First-principles data

formula & symmetry & case & method & remark & result \\
\hline
SnGe & P63mc & -1.6% uniaxial strain along [11-20] & LDA & - & lowest zone-center optical phonon frequency (negative if imaginary) 39.61 cm^-1 \\
Mn$_{2}$OS & P2$_{1}$/m, #11 & - & PBEsol & - & lowest zone-center optical phonon frequency (negative if imaginary) 63.77 cm^-1 \\
Sb$_{2}$Se$_{3}$ & - & two-dimensional (2D) nanosheet, biaxially strained in plane by +1% & PBEsol+D3 & - & valence band maximum below the vacuum level 5.14 eV \\
BiSbTe$_{3}$ & - & two-dimensional (2D) nanosheet, biaxially strained in plane by +0.75% & PBE & - & electron affinity (EA) 4.41 eV \\
WO2 & P42/mnm & on the lattice of SnO2 & PBEsol & without LO-TO splitting & highest-frequency Γ mode without LO–TO splitting 590 cm^-1 \\
Ti & P6/mmm & at 2 GPa & PBE & without LO-TO splitting & highest-frequency Γ mode without LO–TO splitting 223 cm^-1 \\
TiF3 & - & sheet, +1% biaxial strain in its plane & PBEsol & - & E$_{vac}$ − E$_{F}$ 4.62 eV \\
HfSe$_{6}$SnZr & - & two-dimensional (2D) nanosheet, biaxially strained in plane by +1.5% & PBEsol & - & electron affinity (EA) 5.40 eV \\